DFT results

Formula; Space group; System; Theory; Remark; Result
Ru; P63/mmc; S adatom on the (0001) surface, S coordinated to 1 edge Ru and 2 terrace Ru in an fcc site at the A step (close-packed, square microfacet) of the unreconstructed stepped (01-19) surface, 10.5 Å mean terrace width, A/B steps alternating, 1 S every 8.1 Å along the step; PBEsol; -; "Δz above the unrelaxed step-edge atoms 1.68 Å; signed horizontal distance from the ideal, unrelaxed step edge (downhill positive) -1.50 Å; d_min(S-Ru) 2.31 Å"
[Co(H2O)6]²⁺ + C6H12NO4⁻ = [Co(C6H12NO4)(H2O)2]⁺ + 4 H2O (aqueous); -; ligand, in any protonation state: bicinate; PBE0-D3(BJ)/SMD//B3LYP-D4 with 12 explicit outer waters; "the same calculation in ωB97M-V/SMD missed its lab check; the method's mean absolute error on like measurements is 3.3 log units"; log K for binding at 25 °C 13.5